DFT results

Formula & Symmetry & System & Theory & Remark & Result \\
\hline
vacancy-ordered double perovskite Cs$_2$HfCl$_6$ & - & (1 1 1) facet, film thickness 6.0 Å & PET-MAD-S 1.6 (machine-learned potential) & - & surface energy 0.08 J/m² \\
FeNi$_2$C & No. 9 & - & PBEsol & - & volume 9.6 Å³ per atom \\
SnPt$_2$Se$_6$ & No. 12 & atomically thin sheet, number of layers: 1 & PBE+D3(BJ) & - & cleavage energy 0.51 J/m² \\
InAlN$_2$ & No. 156 & neutral Al-site vacancy, 36-atom supercell, referenced to the pure elements & r²SCAN+D3(BJ) & doubtful: it includes the strain energy of another functional's geometry & formation energy 8.59 eV \\
TiRuIrAl & Cmm2 & neutral Ir-on-Ti antisite, under +3.6% of biaxial strain in the (110) plane, 32-atom cell & PBEsol & doubtful & net spin moment of the cell 0.366 μB; largest spin moment on one atom 0.088 μB \\
In$_4$AsP$_2$N & No. 111 & - & PBEsol & - & volume 23.2 Å³ per atom \\
YScGaN$_3$ & No. 44 & - & PBEsol & - & volume 11.8 Å³ per atom \\
CdMg$_3$O$_4$ & No. 38 & - & LDA & - & electron effective mass 0.30 electron masses \\
In$_5$GaPSb$_4$As & No. 8 & - & PBE & - & energy of mixing from In5GaPSb5 and In5GaPAs5 in the Cm structure 5.334 meV/atom \\
Co$_2$ZrSi$_2$ & No. 139 & (1 0 0) facet, film thickness 3.7 Å & PBE & - & density of states within about 0.2 eV of the Fermi level 0.901 states/eV per atom \\
Hf$_3$SSe$_2$Te$_3$ & No. 8 & atomically thin sheet, number of layers: 1 & rev-vdW-DF2 & doubtful & work function 4.89 eV \\
MgCd3S2Te2 & R3m & - & PET-OMAD-S (machine-learned potential) & without LO-TO splitting & highest zone-center phonon 356 cm⁻¹ \\